DFT results

1. amorphous InGaZnO4 (cooled at 3 K/ps), Zn atom (bonded to 4 O; 2.68 Å from the defect) at an O vacancy holding one H (charge -1; as H on metal; the missing O was bonded to 3 In; nearest metals In at 1.6 Å, In at 2.1 Å, In at 2.2 Å, Ga at 2.9 Å and Ga at 3.5 Å): HSE06 on r2SCAN geometries (remark: such values missed their lab check; a learned potential made the glass; metals trap two of the electrons, and in HSE06 such forms are almost never as stable as charge +1) quadrupole coupling C_Q of ⁶⁷Zn -18.8 MHz
2. a-In–Ga–Zn–O with cation ratio In:Ga:Zn = 1:1:2, Zn atom (bonded to 4 O; to 5 O without the defect; 3.67 Å from the defect) at interstitial H (charge -1; as a hydroxyl; nearest metals Zn at 2.4 Å, Ga at 2.6 Å, Ga at 2.7 Å, Zn at 3.0 Å and Ga at 3.0 Å): LAK on r2SCAN geometries (remark: such values missed their lab check; a learned potential made the glass; metals trap two of the electrons, and in HSE06 such forms are almost never as stable as charge +1) quadrupole coupling C_Q of ⁶⁷Zn -29.8 MHz
3. amorphous In-Ga-Zn oxide (In:Ga:Zn = 1:3:6), Zn atom (bonded to 4 O; 3.75 Å from the defect) at an O vacancy (charge +2; the missing O was bonded to 1 Ga and 3 Zn; nearest metals Zn at 2.1 Å, Ga at 2.3 Å, Zn at 2.5 Å, Zn at 2.6 Å and Zn at 3.1 Å): HSE06 on r2SCAN geometries (remark: such values missed their lab check; a learned potential made the glass; includes a lasting rearrangement of the glass) quadrupole coupling C_Q of ⁶⁷Zn 33.2 MHz